Compound  Symmetry  Method  Calculated band gap [eV]  observed
cubic Cd₃SiO₅  P4̄3m, no. 215  hybrid DFT (HSE06)  1.7  -
α-PbO2-type CaCl₂  -  hybrid DFT (HSE06)  7.1  CaCl2 (Pnnm): band gap 10.5 eV (single crystal, XPS and quantum yield)
Ba2SiSe3S  P21/m  hybrid DFT (HSE06)  3.4  -
Li3ScCl6  C2  hybrid DFT (HSE06)  5.5  -